Simulation summary

## vacant O site near the boundary between non-crystalline Hf₀.₅Zr₀.₅O₂ and non-crystalline SiO₂, 0.3 Å into the amorphous Hf0.5Zr0.5O2 from interface 1, at a site bonded to 1 Si + 1 Zr
HSE results
remark: one site in one model; shallow levels aren't counted; a lower structure may be missing
stable charge state q at E_F = E_V (amorphous Hf₀.₅Zr₀.₅O₂): 2 e
most stable charge state when E_F lies at the CBM of a-Hf₀.₅Zr₀.₅O₂: 0.00 e